Formula, Space group, Theory, G-modulus [GPa], Young's modulus of elasticity [GPa], Negative ratio of transverse to axial strain, Mass per unit volume [g/cm³], Bulk modulus B [GPa], Universal anisotropy index A^U
Ge₆Ir₇Zr₄, Im3̄m, r2SCAN meta-GGA, 106, 274, 0.29, 13, 214, 0.06